{"formula": "RhSiSe", "sg": "P21/c", "case": "no spin", "xc": "r²SCAN+rVV10", "ρ_calc [g/cm3]": 6.83, "atomisation energy per atom [eV/atom]": 5.12}
{"formula": "MgOs2O6", "sg": "C2/m", "xc": "HSE", "computed min. direct gap [eV]": 1.73}
{"formula": "Cr14Ni3Al4B14", "sg": "Cmmm", "xc": "r²SCAN", "mean atomic volume [Å³/atom]": 9}
{"formula": "CsCl-type CoBe", "xc": "r²SCAN", "maximum on-site magnetic moment [μB]": 0.51, "saturation magnetisation μ_0M_s [T]": 0.31, "Fermi-level spin polarization magnitude [%]": 64, "energy advantage of parallel spin alignment over the best alternative arrangement [meV per magnetic atom]": 13.3}
{"formula": "In2WN4", "sg": "R-3", "xc": "r²SCAN", "ρ_calc [g/cm3]": 6.66, "energy relative to the most stable decomposition products [meV/atom]": 54, "atomisation energy per atom [eV/atom]": 4.76}
{"formula": "La2PdIrO6", "sg": "Pnma", "xc": "r²SCAN", "magnetic moment [Bohr magnetons per atom]": 0.0}
{"formula": "TaNbMn4Sn2", "sg": "P4/mmm", "xc": "r²SCAN", "magnetic moment [Bohr magnetons per atom]": 1.4}
{"formula": "TiWN2", "sg": "P4/mmm", "xc": "PBEsol+DMFT at 600 K with a fixed double counting, paramagnetic", "PM-state E_gap (DMFT) [eV]": 0.0, "DFT+DMFT mass enhancement factor": 1.09, "coefficient of the T-linear electronic heat capacity per formula unit in DMFT [mJ/(mol K²)]": 5.3, "max. local √⟨m_z²⟩ (DMFT) [μB]": 1.49, "maximum persistent local magnetic moment along one axis in the paramagnetic state (DMFT) [μB]": 0.10}
{"formula": "LuZrO3F", "sg": "P21", "xc": "r²SCAN", "computed min. direct gap [eV]": 4.78}
{"formula": "In2V2Te5", "sg": "R-3m", "xc": "r²SCAN+rVV10", "computed bandgap [eV]": 0.6}
{"formula": "ZrNH", "sg": "F-43m", "xc": "the relaxation of a second structure type (r²SCAN)", "ΔEg (DFT, original → ZrBeSi-type structure) [eV]": -0.60, "volume change on transformation to the ZrBeSi-type structure [%]": -15.6}
{"formula": "Zn3InSi", "sg": "Cmcm", "xc": "r²SCAN", "mean atomic volume [Å³/atom]": 18}